Calculated properties

The reaction phenol → OPh* + H* (by O-H scission, opening one of the surface's Si-O bonds) on non-crystalline SiO₂ with 4.1 surface OH groups per square nanometer (supercell area of 1.45 nm²) was studied in optB88-vdW//r2SCAN+rVV10 (remark: r2SCAN+rVV10 missed its lab check on barriers; a lower path may exist; one patch of a glass that a learned potential made; the slab has a lower form), where its saddle-point energy relative to the isolated reactants equals 0.40 eV.